Ge2Sn2Si3C in Amm2, orthorhombic
functional: HSE06
remark: doubtful: the cell and its end members may not have kept one structure
Ge2Si5C–Ge2Sn5C mixing energy (Amm2 endmembers as reference): -5.128 meV per atom